With PET-OMat-S (machine-learned potential), we obtain for As2PI [R-3m, #166] (4.5 GPa) a volume of 22 Å³/atom.
Calculations on LiNbO3 [R3m] with DFT-PBE yield a lattice constant a of 5.554 Å, a lattice constant c of 7.121 Å, a density of 3.871 g/cm³, a mean distance to the nearest neighbour of 1.899 Å and a shortest distance from Nb to another atom of 1.871 Å. In experiments on LiNbO3 (R3c), the density is 4.7 g/cm³ (single crystal, Li-deficient).
Calculations on Al3Sb2As [I-4m2, #119] with PET-OMat-S (machine-learned potential) (remark: without LO-TO splitting) yield a highest zone-center phonon of 343 cm-1.
With PET-OMat-S (machine-learned potential), we obtain for WTa3O8 [Pmmm] a shear modulus (Hill average) of 79.04 GPa, a Young's modulus (Hill average) of 211.8 GPa, a Poisson's ratio (Hill average) of 0.340, a longitudinal speed of sound in a polycrystal of 5.809 km/s, a transverse speed of sound in a polycrystal of 2.859 km/s and an elastic Debye temperature of 414.8 K.